First-principles data

In$_{2}$AsPS$_{2}$ [Pm]
functional: DFT-HSE06
computed band gap E$_{g}$: 0.00 eV

Hg2Zn2S3Se [Cm], (010) surface, 10.0 Å film
functional: SevenNet-0 (machine-learned potential)
surface formation energy: 0.20 J m-2

LiScPdSn [F-43m], neutral Sc$_{Li}$, 32-atom supercell
functional: DFT-HSE06
computed energy separation between the highest filled and lowest empty states: 0.000 eV
net spin magnetisation per cell: 2 Bohr magnetons
maximum spin magnetic moment on a single atom: 0.674 Bohr magnetons

Hf$_{3}$CoGe$_{2}$ [Pnma], (100)-oriented surface, 10.5 Å slab
functional: DFT-HSE06
computed band gap E$_{g}$: 0.00 eV

Cr12SnSi3 [Fm-3]
functional: HISS
average volume per atom: 11.4 Å³ per atom

AlB2P2As [C2]
functional: DFT-HSE06
E$_{f}$: -0.27 eV atom⁻¹

Co$_{2}$AgCu$_{4}$ [R3m]
functional: DFT-r2SCAN
density of states N(E) averaged over approximately E$_{F}$ ± 0.4 eV: 0.481 states/eV per atom
spin polarisation in the vicinity of the Fermi level: -44.09 %
maximum spin magnetic moment on a single atom: 1.917 Bohr magnetons

MgYPt$_{2}$ [Fm-3m], (110)-oriented surface, 9.4 Å slab
functional: r2SCAN+SOC
surface formation energy: 1.09 J m-2